compound	symmetry	case	theory	remark	result
antipolar o-Hf₀.₅Zr₀.₅O₂ (Pbca) with 6.25% Lu cation substitution compensated by 1.56% vacancies on the O sublattice	-	in-plane lattice fixed to the polar phase's (001) plane at 0% biaxial strain, most stable orientation of this phase, one Hf₁₅Zr₁₅Lu₂O₆₃ special quasirandom structure	DFT-PBEsol	not checked against measurements	relative energy with respect to the ferroelectric Pca2_1 film -9.3 meV per formula unit
triclinic ordered GeSe₀.₂₅S₀.₇₅	P1̄	silicon-on-selenium substitution (Si_Se), alloy with ordered site occupancies	r2SCAN+rVV10	-	Si–Ge nearest-neighbour bond length for charge 0 2.46 Å; magnitude of the Si displacement from its lattice site for defect charge 0 0.25 Å; Si–Ge nearest-neighbour bond length for charge -2 2.45 Å; magnitude of the Si displacement from its lattice site for defect charge -2 0.06 Å
monoclinic ZrO2	P21/c	Sr on Zr's site next to a vacancy of O, charge -2, on the O site with 3 Zr at 2.05 to 2.16 Å, atom: Sr with 6 O at 2.30 to 2.56 Å, part of the defect	PBEsol ΔSCF on r2SCAN geometries	such values missed their lab check, which had only other elements	Sr 3d XPS chemical shift vs. Sr on the Zr site (q = -2) 0.16 eV
bare AlN(10-10)	-	ordered monolayer of the thiol C6H5F9S (R-SH → RS* + H*, R = 1H,1H,2H,2H-perfluorohexyl, H* on a surface anion)	r2SCAN+rVV10 on rev-vdW-DF2 geometries	this kind of calculation missed its lab check	optimal packing density among 2.16, 2.59 and 3.24 (lowest energy per molecule) 2.16 molecules/nm²
molybdenite (molybdenum disulphide)	P6₃/mmc	rhenium–hydrogen defect pair (Re_Mo–Hᵢ), 2H polytype, at the measured lattice, charge 0, atom: Re with 6 S at 2.33 to 2.87 Å, part of the defect	r2SCAN ΔSCF	such values missed their lab check, which had only other elements; the frozen core may make Re's shifts too large	Re 4f XPS chemical shift vs. Re on the Mo site (q = +1) -1.35 eV; Re 4f initial-state CLS vs. Re_Mo (q = +1) -1.31 eV; Re 4f XPS shift due to final-state effects (referenced to rhenium substituting for molybdenum in the +1 charge state) -0.04 eV
fluorinated α-Al2O3(0001), with 10.2 F per nm²	-	ligand transfer F* + SiCl4 → Cl* + SiFCl3, which hands Cl to a top Al atom (originally bonded to 2 O and 2 F; already with 1 Cl in place of as many F), 1.37 nm² cell	r2SCAN+rVV10	not checked against measurements; the starting surface has a lower form	adsorption energy of the reactant in the initial state, negative when bound -0.39 eV; energy of reaction from the isolated reactants to the adsorbed products, without desorption 0.36 eV; reaction energy from the separated reactants to the separated products, in the surface's lowest form found 0.75 eV
GaAs (111)A (clean, 2x2 reconstruction)	-	reaction Ga(C2H5)3(g) → Ga(C2H5)2* + C2H5* (dissociative adsorption; Ga(C2H5)2 goes to the As atom and C2H5 to the Ga atom) at two bonded surface atoms (bare Ga and bare As), surface cell area 1.66 nm²	transition-state theory on r2SCAN+rVV10	this method missed its lab check on barriers	log10 of the rate constant in s⁻¹ from the adsorbed state at 400 °C 11.3; log10 of the rate constant in s⁻¹ from the adsorbed state at 550 °C 11.4; log10 of the rate constant in s⁻¹ from the adsorbed state at 700 °C 11.5
antipolar o-Hf₀.₇₅Zr₀.₂₅O₂ (Pbca) with 3.12% Mg cation substitution compensated by 1.56% vacancies on the O sublattice	-	no applied stress, one SQS realization with cell contents Hf₂₃Zr₈MgO₆₃	r2SCAN+rVV10	not checked against measurements	smallest of the three pseudocubic lattice parameters 5.000 Å; intermediate pseudocubic lattice constant 5.068 Å; max(apc, bpc, cpc) 5.222 Å